GaB3N2P2 (space group Pmm2), under an applied pressure of 2 GPa
functional: optB86b-vdW
me*: 0.48 m₀

W3MoSe8 (space group Pmm2)
functional: GFN1-xTB (tight binding)
me*: 0.68 m₀

Cd4CaSrP4 (space group C2/m)
functional: BLYP
me*: 0.10 m₀

ZrHf2GeO8 (space group Cm), at the lattice parameters of Hf2TiGeO8
functional: mBJ
remark: doubtful
me*: 2.09 m₀

gold(I) bromide (AuBr) (space group I41/amd), under an applied pressure of 4 GPa
functional: AM05
me*: 0.10 m₀

Sn2LaNaO6 (space group Fm-3m), under an applied pressure of 7.5 GPa
functional: DFT-LDA
me*: 0.26 m₀

monoclinic strontium zinc tungstate, [010] axis strained uniaxially by +1.5%
functional: DFT (PBEsol)
me*: 1.81 m₀

TlRbO (space group P4/nmm)
functional: DFT (r2SCAN)
remark: doubtful
me*: 0.64 m₀

NbK3O8 (space group I-42m), +2% biaxial strain in (110), no Poisson relaxation
functional: DFT (PBEsol)
me*: 2.22 m₀

Mo4SSe3Te4 (space group Pm)
functional: rev-vdW-DF2
remark: doubtful
me*: 0.64 m₀

Al3LuO6 (space group R3), +2.25% biaxial strain in (11-20), no Poisson relaxation
functional: PBE+D3
me*: 0.35 m₀

Si5GeN8 (space group Cc), uniaxial ε_[100] = -2.4%, ε⊥ = 0
functional: GFN1-xTB (tight binding)
me*: 1.03 m₀

SnBaP2O8 (space group C2/m), uniaxial ε_[010] = -4.5%, ε⊥ = 0
functional: vdW-DF-C09
me*: 0.69 m₀

NbRbS3 (space group Amm2)
functional: DFT (r2SCAN)
remark: doubtful: the gap is so narrow that the bands may be inverted
me*: 0.36 m₀

LaPb2TaO6 (space group Fm-3m)
functional: DFT (r2SCAN)
me*: 0.31 m₀

Ti2SrCaO6 (space group P4/mmm), at the lattice parameters of CaSrHf2O6
functional: DFT (PBEsol)
me*: 0.62 m₀